Simulation summary

Compound	Symmetry	System	Functional	Result
orthorhombic Al5As3S3	Pmm2, No. 25	F_S, site 1b at 0 0.5 0.81	HSE06	transition level above valence band (+1/-1) 2.05 eV; transition level below conduction band (+1/-1) 0.26 eV
UIn3	Pm-3m	(110) surface, ending in half a plane of In over UIn	r2SCAN	outer atoms move out from slab middle (In) -0.19 Å
rhombohedral ordered Sr0.5Ca0.5Se0.5S0.5	R3m, No. 160	(10-17) slab, outermost layer half a plane of Ca, subsurface S, from the bulk band edges	HSE06	electron affinity 1.69 eV
silicon-I	-	(Co_i–Sn_Si) defect complex	HSE06	net spin moment (charge +1) 2 μB
monoclinic tungsten dioxide	-	(010) slab, outermost layer O, subsurface O and W, from the bulk band edges	r2SCAN+U	ionization potential 5.55 eV
LuV0.75As0.25O4	I4_1/amd, No. 141	disordered solid solution	HSE06	theoretical band gap with spin-orbit coupling 4.72 eV; theoretical gap bowing 0.74 eV
Y8SiTe4Se3	R-3m	(0001) surface, ending in 4 Y over SiSe3	r2SCAN+rVV10	work function 3.77 eV
orthorhombic vanadium	Pmma, No. 51	(210) slab, outermost layer V, subsurface V	r2SCAN	tensile surface stress averaged over directions 2.3 N/m